With GGA-PBEsol, we obtain for a neutral missing Ga atom (v_{Ga}) (next to 2 N and 2 P) in Ga3 N1 P2 (Imm2, No. 44) (relative to the pure elements, supercell of 30 atoms) a formation energy of 3.69 eV. Calculations on a neutral Sr-on-Mn antisite in Sr2MnTe2F2 (P-4m2) (28-atom cell, from the pure elements) with r²SCAN yield a formation energy of -1.07 eV. With rVV10, we obtain for a neutral missing Zr atom (v_{Zr}) (site 2 of 3) in S4 Te2 Zr3 (P3m1, No. 156) (relative to the pure elements, supercell of 36 atoms) (remark: doubtful: the cell, or its vacuum, may be too small for this result) a formation energy of 4.57 eV. With rVV10, we obtain for a neutral missing S atom (v_{S}) (site 3 of 4) in Pb3 S4 Sn1 (Pm, No. 6) (relative to the pure elements, supercell of 32 atoms) a formation energy of 2.29 eV. With r²SCAN, we obtain for a neutral missing Sc atom (v_{Sc}) in Ba3 O9 Sc2 W1 (P-3m1, No. 164) (relative to the pure elements, supercell of 30 atoms) a formation energy of 14.03 eV. With HSE, we obtain for a neutral missing As atom (v_{As}) (site 8 of 8) in ordered Ga0.875Al0.125As (Cm, No. 8) (relative to the pure elements, supercell of 48 atoms) (remark: doubtful: it includes the strain energy of another functional's geometry) a formation energy of 3.85 eV. Calculations on neutral O at an interstitial site (O_{i}) in C6 Hf3 Nb1 Ta2 (P-1, No. 2) (relative to the pure elements, supercell of 24 atoms) with GGA-PBEsol yield a formation energy of 1.84 eV. With PET-OMat-S (machine-learned potential), we obtain for a neutral Ge-on-Ga antisite (Ge_{Ga}) (5-fold site) in Ba2 Cu1 Ga3 Ge4 (P-4m2, No. 115) (relative to the pure elements, supercell of 30 atoms) a formation energy of 0.30 eV.